Formula; Symmetry; expt.; Functional; Remark; Formation energy [eV per atom]
tetragonal TiAl8; I4/mmm, no. 139; -; PET-MAD-S 1.6 (machine-learned potential); -; -0.12
Hf5ZrO6; P-6; -; SCAN+rVV10; -; -2.95
tetragonal Pt4Sn; I4/m, no. 87; -; vdW-DF2; doubtful: it includes the strain energy of another functional's geometry; 0.09
IrAsTe; P213; -; GGA-PBEsol; -; -0.45
cubic Ba6Sr2Pd; Fm-3m, no. 225; -; r²SCAN; -; -0.16
monoclinic W2Mo3Se10; Cm, no. 8; -; r2SCAN+rVV10; doubtful: it includes the strain energy of another functional's geometry; -0.69
Ag2CuAl2; Imm2; -; PET-OMat-S (machine-learned potential); doubtful: it relaxed to a cell whose proportions differ from the given one's by over 8%; -0.07
Sr2CaMgCl8; Immm; -; DFT-LDA; doubtful: it includes the strain energy of another functional's geometry; -2.46
orthorhombic WRhPt; Imm2, no. 44; -; BLYP; doubtful: it includes the strain energy of another functional's geometry; -0.23
Sc5GaN6; C2/m; -; vdW-DF3-opt2; doubtful: it includes the strain energy of another functional's geometry; -1.80
hexagonal Ni6Zn2Ge; P-62m, no. 189; -; r2SCAN+rVV10; -; -0.13
rhombohedral Fe2Co3; R-3m, no. 166; -; GGA-PBEsol; not the ground state; 0.07
BaCrP2O7; P-1; -; GGA-PBEsol; -; -2.44
monoclinic TiSn2S4Te2; Cm, no. 8; -; rVV10; -; -0.58
orthorhombic LiAg4Cu; Amm2, no. 38; -; HSE; -; -0.02
monoclinic Zr4Se2TeS5; Cm, no. 8; -; vdW-DF-cx; doubtful: it includes the strain energy of another functional's geometry; -1.63
monoclinic CuInTeS; Cc, no. 9; -; PET-OMat-S (machine-learned potential); -; -0.37
rhombohedral La3Ga6Si5Ge; R3, no. 146; -; BEEF-vdW; doubtful: it includes the strain energy of another functional's geometry; -0.35
gamma-H4NBr; -; H4NBr (solid, Pm-3m): formation enthalpy -270.8 kJ/mol (298 K); r2SCAN+D3(BJ); -; -0.66
Hf2Fe3Sn; P63/mmc; -; MS-B86bl; doubtful: it includes the strain energy of another functional's geometry; -0.33
triclinic Pd8CdGa3; P1, no. 1; -; PET-OMat-S (machine-learned potential); -; -0.51
tetragonal GaGe2Bi; I-42d, no. 122; -; PET-OMat-S (machine-learned potential); -; 0.11
orthorhombic BaYNO; Pca21, no. 29; -; r2SCAN+rVV10; -; -2.28
tetragonal Zr4PtGa; I422, no. 97; -; GGA-PBEsol; -; -0.63
monoclinic ZnCu3Sn3SiP8; C2, no. 5; -; PET-MAD-S 1.6 (machine-learned potential); -; -0.10
orthorhombic GaAlS3; Cmc21, no. 36; -; rVV10; -; -0.99
tetragonal ScTi2PtN; I4/mcm, no. 140; -; r2SCAN+SOC; doubtful: it includes the strain energy of another functional's geometry; -1.45
NaAsS2; C2/c; -; vdW-DF2; doubtful: it includes the strain energy of another functional's geometry; -0.72
Sn2GeC; C2/m; -; GGA-PBEsol; -; 0.53
MgBeZn2Te4; Pm; -; HSE; -; -0.66
trigonal Sr3Ta2TiO9; P-3m1, no. 164; -; MACE-MPA-0 (machine-learned potential); -; -3.14
tetragonal Ti3MoCo2; P4/mmm, no. 123; -; HSE; doubtful: it includes the strain energy of another functional's geometry; -0.10